According to r2SCAN on HSE06 geometries, carbon at the oxygen position complexed with lanthanum at the hafnium position in monoclinic hafnium oxide (charge -2, spin 1/2, on the O site with 4 Hf at a mean 2.20 Å, about C1 symmetry, nucleus: C with 3 Hf at 2.15 to 2.20 Å and 1 La at 2.37 Å, part of the defect and with the most spin) has a N↑ − N↓ in the atom's Voronoi cell of 0.703 electrons.